Computed values

compound & system & functional & remark & result \\
\hline
amorphous In-Zn-O (In:Zn = 5:1) containing one interstitial O$_2$ molecule & site-averaged next to voids, Fermi level at E$_c$, reference state: gaseous O$_2$ & HSE & a learned potential made the glass; not checked against measurements, and a related check on crystals missed; without dispersion & formation energy (charge 0) 1.10 eV; formation energy (charge -1) 0.70 eV; formation energy (charge -2) 0.82 eV \\
CH$_3$CH$_2$CH adsorbed on the Ru (10-11) facet & - & r2SCAN+rVV10//rev-vdW-DF2 & the same calculation in rev-vdW-DF2 missed its lab check; some starts fell apart, so it may be short-lived & formation energy (against CH4(g) and H2(g)) 1.31 eV \\
SiClF on Si-terminated hexagonal MoSi$_2$(10-11) & - & r2SCAN+rVV10//rev-vdW-DF2 & the same calculation in rev-vdW-DF2 missed its lab check; some starts fell apart, so it may be short-lived & formation energy (against HF(g), SiH4(g), HCl(g) and H2(g)) -3.05 eV \\
an O vacancy near the interface of amorphous HfO2 on monolayer MoS2 & 6.1 Å into the amorphous HfO2 from interface 1, at a site bonded to 3 Hf, Fermi level at the VBM of monolayer MoS2, against O2 molecules & HISS & one site in one model; includes a wider rearrangement of the stack; not converged with the cell's size; a lower structure may be missing; not checked against measurements & formation energy (charge +2) -0.04 eV \\
Hf(MeCp)(NH) adsorbed on Hf/N-terminated HfN(100) & - & RPBE//rev-vdW-DF2 & the same calculation in rev-vdW-DF2 missed its lab check & formation energy (against Hf(s), CH4(g), NH3(g) and H2(g)) 5.57 eV \\
N on O's site in amorphous In-Ga-Zn oxide (In:Ga:Zn = 3:1:2) & at an O site originally bonded to Ga at 1.85 Å, Zn at 2.02 Å, Zn at 2.05 Å, In at 2.11 Å, Fermi level at the conduction band minimum, against ½N2 and ½O2 & r²SCAN & a learned potential made the glass; not checked against measurements, and a related check on crystals missed; a single hole may be bound too weakly; one site in one model & formation energy (charge 0) 4.73 eV \\
AlHBr on the Al-terminated (110) surface of Al$_3$Ti & - & optB88-vdW//rev-vdW-DF2 & the same calculation in rev-vdW-DF2 missed its lab check & formation energy (against Al(s) and HBr(g)) -2.06 eV \\
CH$_3$CHCH adsorbate on Ru/Si-terminated RuSi(110) in the CsCl structure & - & r2SCAN+rVV10//rev-vdW-DF2 & the same calculation in rev-vdW-DF2 missed its lab check & formation energy (against CH4(g) and H2(g)) 2.57 eV \\